Simulation summary

r²SCAN gives Pt$_{4}$Si (P4/nmm) a density of 17.45 g/cm³, an energy above competing phases of -18 meV/atom, a cohesive energy of 5.96 eV/atom and a states at Fermi level of 0.45 per eV per atom.